We ran rev-vdW-DF2//r2SCAN+rVV10 on the removal of one surface atom as CH3(g) on originally adsorbate-free diamond(100) with rows of non-buckled dimers in 2×1 order, with 23.7 H nm⁻² added by adsorption (periodic surface cell, 1.01 nm² in area) (remark: not checked against measurements; a rebuilt layer, which a real surface needn't reach; an upper bound; r2SCAN+rVV10's magnetism here may be an artefact) and found that its energy of removal at the most favourable site found, using surface ligands where any are needed is 4.13 eV.
We ran LAK on r2SCAN geometries on an O atom (bonded to 4 Zn at 1.88 to 2.00 Å) in amorphous In-Ga-Zn oxide (In:Ga:Zn = 1:3:6) (defect-free, quenched sample 4) (remark: such values missed their lab check; a learned potential made the glass) and found that its ¹⁷O C_Q is -2.11 MHz.
We ran r2SCAN ΔSCF on r2SCAN+rVV10 geometries on a surface Al atom (bonded to 6 Ni and 4 Al, and to N of the adsorbate; level with the adsorbate-free surface's top heavy atom) beside intact adsorbed Co(CO)3(NO) on bare NiAl(110) (coverage 1.08 per nm²) (remark: its lab check passed, but had no case like this; its calibration, in a metal, may not carry over) and found that its Al 2p3/2 binding energy (referenced to the Fermi level, calibrated to one measured line) is 72.41 eV.
We ran r2SCAN meta-GGA on the B–Ni complex (B(Si)–Niᵢ) in c-silicon (charge -1, C3v symmetry, atom: the defect's B, with 1 Ni and 4 Si as neighbours) (remark: further local modes may be missing) and found that its maximum eigenvalue of the atom's 3×3 on-site Hessian block (all other atoms frozen) is 20.8 eV/Å², its second-largest eigenvalue of the single-atom Hessian (all other atoms frozen) is 7.88 eV/Å² and its self-force constant along the softest principal axis with the rest of the lattice frozen is 7.87 eV/Å².
We ran transition-state theory on HSE06-D3(BJ)//r2SCAN+rVV10 on the reaction H* + H* → H2(g) (recombinative desorption) at the two atoms of one dimer (Si-H and Si-H) on hydrogen-terminated Si(001)-2×1 surface with one carbon atom on the nearest equivalent top-layer site that is not bonded to the reacting site (slab model with a 2.36 nm² lateral cell) (remark: r2SCAN+rVV10 missed its lab check on barriers) and found that its common logarithm of the reaction rate constant over the barrier (s⁻¹) at T = 400 °C is -5.8, its common logarithm of the reaction rate constant over the barrier (s⁻¹) at T = 600 °C is -1.4, its common logarithm of the reaction rate constant over the barrier (s⁻¹) at T = 800 °C is 1.4 and its common logarithm of the reaction rate constant over the barrier (s⁻¹) at T = 1000 °C is 3.3.
We ran rev-vdW-DF2 on CHOH_ad → COH_ad + H_ad on the (010) facet of ScSi terminated by both Sc and Si (axis lengths c < a < b) and found that its C–H distance in the transition state, breaking bond is 1.63 Å, its modulus of the imaginary harmonic frequency of the transition structure on a rigid slab is 937 cm⁻¹, its net adsorbate charge at the transition state from Bader analysis is -2.03 e and its ZPE(TS) − ZPE(reactant state) is -0.18 eV.
When an N atom (bonded to N and O) of intact adsorbed N2O on (2×2) phase of fcc-site O on Ir(111) at 1/4 ML coverage (areal coverage of 0.98 per square nanometer) is calculated with r2SCAN on r2SCAN+rVV10 geometries (remark: at best metastable, as a reacted form is lower), the ground-state Bader charge of N is 0.06 e, the Q_Bader of N (final state, incl. core-hole charge) is -0.36 e and the number of electrons gained by the adsorbate on core-hole formation from Bader analysis, which overestimates the charge transfer is 0.93.
When the transition state for diffusion of O into the Al/Ir-terminated IrAl(110) surface (2.0 O atoms/nm², between its most stable site on the surface and that up to 2.15 Å deep) is calculated with rev-vdW-DF2, the O height above the topmost atoms of the clean surface is -1.11 Å, the shortest d(O–Al) is 1.81 Å, the shortest d(O–Ir) is 2.24 Å and the net Bader charge of O is -1.38 e.
We ran rev-vdW-DF2 on adsorbed cyclo[CH(SiI₂)CHCHCHCH] on the Si-terminated IrSi(011) surface (axes b < a < c) (remark: some starts fell apart, so it may be short-lived) and found that its shortest Si-Ir distance (adsorbate Si, surface Ir) is 2.33 Å, its shortest I-Ir distance (adsorbate I, surface Ir) is 3.06 Å, its shortest C-Si distance (adsorbate C, surface Si) is 1.94 Å, its shortest C-Ir distance (adsorbate C, surface Ir) is 2.35 Å, its longest I-Si bond length in the adsorbate is 2.59 Å and its r(Si–C) within the adsorbate is 1.90 Å.
When (cyclopentadienyl)tris(dimethylamido)hafnium adsorbed on a full inhibitor layer of (dimethylamino)trimethylsilane (bound by SiMe3(NMe2) + H* → SiC3H9* + C2H7N; 2.8 per nm²), less one molecule per cell, on amorphous SiO2 with 4.1 OH per nm² (1.45 nm² cell, gas at 10 Pa) is calculated with transition-state theory on HSE06-D3(BJ)//r2SCAN+rVV10 (remark: not checked against measurements; one patch of a glass that a learned potential made; the slab has a lower form; with estimated vibrations), the log10 of the equilibrium site occupancy (fraction of sites) by the intact molecule at 250 °C, neglecting reactions is -8.2.
When an O atom (bonded to 1 Ga and 3 Zn; 2.73 Å from the defect) at interstitial H (charge -1; as H on metal; nearest metals Ga at 1.6 Å, Ga at 2.0 Å, Zn at 2.6 Å, Zn at 3.1 Å and In at 3.3 Å) in amorphous mixed oxide of indium, gallium and zinc in the atomic proportions 2:1:3 is calculated with r2SCAN meta-GGA (remark: such values missed their lab check; a learned potential made the glass; usually not the lowest form at this charge), the ¹⁷O C_Q is 2.32 MHz and the EFG tensor asymmetry is 0.67.
We ran RPBE//rev-vdW-DF2 on MoO₂(NH)Cl₂* decomposition to MoO₂(NH)Cl* + Cl* over Mo/N-terminated β-Mo₂N(001) (remark: this method puts whole depositions too far uphill; the program warned about an electronic state) and found that its energy change of the surface reaction, each species adsorbed on its own is -0.91 eV.